Computed values

We ran rev-vdW-DF2 on the band of the In-O stretch of OH bonded to In (one mode per cell) at the reacting site after the step In-O-H* + HfCl4 → In-O-HfCl3* + HCl (earlier: InMe3 binds at O-H and loses Me as CH4, then H2O replaces the grafted group's Me with OH, releasing CH4 (twice)) on α-cristobalite SiO2(101) surface with 4.9 single silanol groups per nm² (in-plane cell area of 1.6 nm²) (remark: not checked against measurements; the product may have lower forms) and found that its IR intensity per cell with the field normal to the surface is 0.1 km/mol.